{"formula": "monoclinic CdZnTe₂", "sg": "No. 8", "xc": "r²SCAN", "calculated energy gap [eV]": 1.37}
{"formula": "Hf2GeSiO8", "sg": "I-4", "xc": "GGA-PBE", "remark": "doubtful", "calculated energy gap [eV]": 4.40}
{"formula": "Ba3SrS4", "sg": "Pm-3m", "xc": "HSE", "calculated energy gap [eV]": 3.13}
{"formula": "Sn2SO3", "sg": "R-3m", "xc": "HSE06@PBE", "calculated energy gap [eV]": 3.04}
{"formula": "trigonal TlGaSeTe", "sg": "No. 164", "case": "two-dimensional (2D) nanosheet, 3-layer stack", "xc": "LDA", "calculated energy gap [eV]": 0.00}
{"formula": "tetragonal PbSnSe₂", "sg": "No. 129", "xc": "PBE0@PBE", "remark": "doubtful: the step to a band edge, which was taken from another method's bands, may not hold here", "calculated energy gap [eV]": 0.49}
{"formula": "Al6P3Sb2As", "sg": "C2", "xc": "PBE0@PBE", "calculated energy gap [eV]": 2.07}
{"formula": "rhombohedral InGa₂AlO₆", "sg": "No. 146", "xc": "PBE+D3", "calculated energy gap [eV]": 2.39}